DFT results

At the r2SCAN with semicore states level, an O atom (bonded to 2 In, 1 Ga and 1 Zn at 1.86 to 2.51 Å) in amorphous InGaZnO4 (defect-free, quenched sample 4) (remark: such values missed their lab check; a learned potential made the glass) shows a quadrupole coupling C_Q of ¹⁷O of -2.90 MHz.